Computed values

[DFT-PBEsol] Sc2MnFeIr2Al2 [P-4m2, no. 115]: elastic modulus C44 = 103.3 GPa, Hill-averaged Poisson ratio = 0.273, longitudinal sound velocity v_l (polycrystalline) = 5.404 km s⁻¹, shear sound speed (polycrystalline) = 3.021 km s⁻¹, elastic Debye temperature θ_D = 411.9 K